According to GGA-PBEsol, Rh2Ga2Ge in P-3m1, No. 164 has a ρλ perpendicular to the c-axis of 8.692 10⁻¹⁶ Ω m², a ρ × λ parallel to the c axis of 12.87 10⁻¹⁶ Ω m², a VRH Poisson's ratio of 0.362, a longitudinal sound velocity v_l (polycrystalline) of 4.967 km/s, a transverse acoustic velocity v_T in polycrystalline form of 2.309 km/s and an elastic-constant Debye temperature T_D of 311.3 K. According to HSE06, Pd3Sn4 in C2/m has a D(E) averaged from about 0.4 eV below to about 0.4 eV above E_F of 0.309 states/eV per atom. According to SevenNet-0 (machine-learned potential), HfCu2 in I4/mmm, No. 139 has a formation energy from the elements of -0.1 eV/atom. At the GGA-PBEsol level, Cu2HgSnSe2Te2 in Fmm2, No. 42 (under uniaxial strain of +1% in the [010] direction) shows a lowest zone-centre optic mode frequency (negative when imaginary) of 33.01 cm-1.